First-principles data

* uranium tantalum oxide UTa2O7 in Imma, neutral O monovacancy, O-rich: r2SCAN+U formation enthalpy 5.3 eV
* rock-salt ScS in Fm-3m, (100) surface: r2SCAN+rVV10 work function 2.8 eV
* fergusonite GdNbO4, neutral Nb monovacancy: r2SCAN vacancy-induced change in total magnetic moment 1 Bohr magnetons
* AlSiCN in Pmc21: HSE06 calculated smallest direct band-gap energy E_g,dir 3.14 eV